Computed values

MnIr₃ (space group P6₃/mmc) / DFT (r2SCAN) / total DOS at the Fermi energy calculated with SOC 0.92 per eV per atom / E_coh with spin-orbit coupling 5.80 eV atom⁻¹
Mg₂RhIn (space group I-4m2) / DFT (r2SCAN) / Rh-4d N(E_F) per eV per Rh atom 0.51 / In-5s N(E_F) per eV per In atom 0.057 / In-5p N(E_F) per eV per In atom 0.48
La2MnAgC (space group P4/mmm) / DFT (r2SCAN) / 4d orbital population per Ag atom (occupied states) 9.7 / normalized first moment of the occupied Ag 4d projected density of states about E_F -5.01 eV / 2p orbital population per C atom (occupied states) 3.4 / normalized first moment of the occupied C 2p projected density of states about E_F -2.42 eV
SrLaAsS (space group R3m) / r2SCAN+rVV10 / in-plane electron effective mass m*_ab 0.38 m_0 / electron effective mass along c 0.36 m_0
BaAg₂SiS₄ (space group I222) / DFT (r2SCAN) / bulk modulus (K) 41.3 GPa
La₈AsTe₄S₃ (space group R-3m) / r2SCAN+rVV10 (remark: metallic, and in good metals electrons carry most of the heat) / ratio of bulk to shear moduli (K/G) 1.86 / longitudinal speed of sound 4.37 km s⁻¹ / shear-wave speed c_s 2.44 km s⁻¹ / average speed of sound 2.72 km s⁻¹ / θ_Debye 261 K / κ_min 0.53 W/(m·K)
ZrCuGe₂ (space group P4/nmm) / DFT (r2SCAN) / average Bader charge of Zr 1.53 e / average Bader charge of Cu -0.17 e / average Bader charge of Ge -0.68 e
Tl₃TbTm₂Se₆ (space group C2/m) / r2SCAN+rVV10 / electron band mass 0.80 m_0